First-principles data

Calculations on kieserite-type NiSeO4·H2O with r2SCAN+U+rVV10 yield a magnetic moment of 0.00 μB/atom. With derived from the RPA on formation and cohesion (on PBEsol's orbitals), we obtain for Mg3Ru5PdSn3 [I-4m2] a formation energy per Mg atom by the RPA of -1.11 eV. With r2SCAN, we obtain for cubic GaNd2Zn [#225] a bulk modulus of 59 GPa. Calculations on KZnHfF7 [Cmcm] with PBE yield a magnetic moment of 0.00 μB/atom.